First-principles data

formula  space group  case  functional  remark  result
pristine Ni(111)  -  recoil ejection of Ni from the surface, kick along the outward normal to the Ni atom, which has 9 Ni-Ni bonds to the surface and is outermost, 0.62 nm² cell at 0 K  r²SCAN+rVV10 on r²SCAN geometries  the same calculation in r2SCAN missed its lab check on differences between elements' cohesive energies  frozen-atom removal energy (to take neutral Ni far away with every atom frozen) 6.18 eV
hydroxylated (-111) face of monoclinic-phase HfO2 with singly coordinated OH at 2.3 nm⁻² and bridging OH at 2.3 nm⁻²  -  band of the bend of OH bonded to two Hf (the 4th highest in wavenumber of 6 such; one mode per cell) at the reacting site after the step O-H* + TaCl5 → O-TaCl4* + HCl, 1.3 nm² cell  rev-vdW-DF2  such values missed their lab check in r2SCAN+rVV10; the product may have lower forms  harmonic wavenumber 861 cm-1
ordered Hf0.5Zr0.5O2  Pc  yttrium at the zirconium position, polar orthorhombic phase, Hf and Zr in alternate (001) planes, charge 0, spin 1/2, about C1 symmetry, nucleus: Zr with 7 O at 1.98 to 2.27 Å, 3.12 Å from the atom with the most spin  HSE06  a lower, rearranged state exists; the isotropic part lacks core polarization  axial ⁹¹Zr hyperfine coupling b (A∥ = a + 2b) -0.27 MHz
reaction Si3H8(a) + Br(a) → SiH3SiH2SiH2(a) + HBr(a) on Sc/Si-terminated (010) ScSi (axis setting c < a < b)  -  -  harmonic transition-state theory on optB88-vdW//rev-vdW-DF2  the same calculation in rev-vdW-DF2 missed its lab check on barriers; no saddle, and the path may rise further  log10 of the forward rate constant in s⁻¹ (200 °C, per site at unit coverages) -16.0; log10 of the forward rate constant in s⁻¹ (300 °C, per site at unit coverages) -10.5; log10 of the forward rate constant in s⁻¹ (400 °C, per site at unit coverages) -6.6